ordered SrAl0.75In0.25 [Pm] by r2SCAN (remark: doubtful: the cell and its end members may not have kept one structure) → energy of mixing from SrAl and SrIn in the R-3m structure 8.280 meV/atom